Simulation summary

Q: What does r²SCAN give for UTaO5F in No. 2?
A: The net moment is 0.0 μB per atom.

Q: What does RPBE give for the (11-21) surface of HfPtAl in P-62m?
A: The adsorption energy of H by RPBE is -0.70 eV, the adsorption energy of CO by RPBE is -1.51 eV and the adsorption energy of H less that of CO by RPBE is 0.80 eV.